Simulation summary

crystal, system, functional, remark, ¹⁷O C_Q [MHz]
a-InGaZnO4, "O atom (bonded to 2 In, 1 Ga and 1 Zn; 3.32 Å from the defect) at interstitial H (charge -1; as a hydroxyl; nearest metals Zn at 2.6 Å, Zn at 2.7 Å, In at 2.7 Å, In at 2.9 Å and Zn at 3.4 Å)", LAK on r²SCAN geometries, "such values missed their lab check; a learned potential made the glass; it may ionize in a larger cell; metals trap two of the electrons, and in HSE06 such forms are almost never as stable as charge +1", 1.37